Simulation summary

At the ωB97X-D3(BJ) level, gaseous PbH3⁻ (singlet, anion of: lead trihydride) shows a zero-point energy of 0.403 eV.

At the r²SCAN+rVV10//rev-vdW-DF2 level, SiH adlayer on the Ni(111) surface (surface cell area 0.85 nm²) (remark: not checked against measurements; at best metastable in rev-vdW-DF2) shows a mean formation energy per adsorbate at 15.3 per nm², against SiH4(g) and H2(g) of -0.75 eV.

At the harmonic transition-state theory on r²SCAN+rVV10//rev-vdW-DF2 level, Al–I bond cleavage in Al(CH3CH(CH3)O)I2* to give Al(CH3CH(CH3)O)I* and I* on the Al-terminated γ-TiAl(110) surface (remark: the same calculation in rev-vdW-DF2 missed its lab check on barriers; the slab's lower magnetic state isn't used) shows a log10(kf/s⁻¹) at 200 °C of 11.1, a log10(kf/s⁻¹) at 300 °C of 11.4, a log10(kf/s⁻¹) at 400 °C of 11.5, a log10 of the site-normalized backward rate constant in s⁻¹ at unit coverages, 300 °C of 12.7 and a base-10 logarithm of the reactive sticking coefficient at 300 °C of 0.0.

At the HSE06 on r²SCAN+rVV10 geometries level, polar orthorhombic (Pca21) HfO2 with Ba on 3.12% of the cation sites and compensating vacancies on 1.56% of the O sites (polar-phase (001) in-plane lattice, ε∥ = +1%, this phase in its lowest-energy epitaxial orientation, single quasirandom Hf31BaO63 supercell) (remark: not checked against measurements) shows a film energy relative to the polar orthorhombic phase (Pca2_1) film of -1.6 meV per formula unit.

According to rev-vdW-DF2, the reaction Al(CH3CH(CH2)CH3)3* → Al(CH3CH(CH2)CH3)2* + CH3CH(CH2)CH3* on Al/Ni-terminated NiAl(110) precovered with 3.0 (Cp) per nm² (surface cell area 1.64 nm²) (remark: the barrier may be too high, as the path starts above the reactants' lowest state; the saddle has no imaginary mode on a rigid slab) has a r(Al···C) of the scissile bond in the transition structure of 2.10 Å, a q_ads(TS), net Bader charge of -0.11 e and a ZPVE correction to the forward barrier height of 0.02 eV.

According to HSE06 on r²SCAN+rVV10 geometries, GeO2 (structure type: anatase) (unstressed I41/amd structure) (remark: not checked against measurements) has a calculated E_gap of 4.5 eV.

According to r²SCAN-D4//ωB97X-D3(BJ), gas-phase SiH3⁺ formation via e⁻ + TeH(SiH3) → TeH + SiH3⁺ + 2e⁻ (remark: not checked against measurements) has a thermochemical threshold at 0 K of 10.86 eV.

At the ωB97X-D3(BJ) level, gaseous SbBr2(NH2)⁺ (doublet, cation of: amidodibromoantimony) shows a Sb–Br distance (center to ligand) of 2.405 Å, a d(Sb–N) of 1.975 Å, a bond angle ∠(Br–Sb–Br) of 109 deg and a bond angle ∠(Br–Sb–N) of 103 deg.

At the r²SCAN+rVV10 level, the initially bare (0001) surface of α-Al2O3 after O → 2 Cl exchange at 0.7 O sites per nm² (1.37 nm² surface cell) shows a mean net atomic charge (Bader) before modification, surface Al that gains 1 added Cl neighbors of 2.55 e, a mean QTAIM (Bader) atomic charge of surface Al in the modified surface, 1 added Cl attached of 2.56 e, a mean Al–O back-bond length before modification, for back bonds that stay intact, surface Al bonded to 1 of the added Cl of 1.687 Å and a mean bond distance from surface Al carrying 1 added Cl to its back-bonded O neighbours, intact bonds, after modification of 1.762 Å.

At the ωB97X-D3(BJ) level, gaseous BO (name: boron monoxide) shows a Hirshfeld charge of the boron atom of 0.34 e, a Hirshfeld charge of the oxygen atom of -0.34 e, an integrated spin density on the B atom (Hirshfeld partitioning) of 0.99 and an integrated spin density on the O atom (Hirshfeld partitioning) of 0.01.

At the HSE level, an As dangling bond (back-bonded to two Ga) near the Al2O3/As-terminated GaAs(001) interface (0.7 Å deep in GaAs, interface 1, top As-terminated GaAs(001)/Al2O3 interface) (remark: one site in one model; a metastable level; this method failed its lab check on Si and SiC) shows a defect transition level above the valence band of GaAs for charge 0 → -1, without lattice relaxation after the transition of 1.26 eV, a lattice relaxation energy following the vertical 0 → -1 transition of 0.60 eV, a defect transition level above the valence band of GaAs for charge -1 → 0, without lattice relaxation after the transition of 0.01 eV, a lattice relaxation energy following the vertical -1 → 0 transition of 0.65 eV and a ΔQ (0/-1) of 6.8 amu^½ Å.

At the r²SCAN+rVV10 level, polar orthorhombic (Pca21) HfO2 with Mg on 9.38% of the cation sites and compensating vacancies on 4.69% of the O sites (stress-free, one Hf29Mg3O61 SQS, monodomain, 1 = long axis, 3 = polarization direction with fluorite as the nonpolar reference) (remark: not checked against measurements; uncertain, as one strain is very soft) shows a piezoelectric strain coefficient d31 of 2.3 pm/V, a piezoelectric strain coefficient d32 of -2.5 pm/V, a piezoelectric strain coefficient d15 of 3.6 pm/V and a piezoelectric strain coefficient d24 of 14.8 pm/V.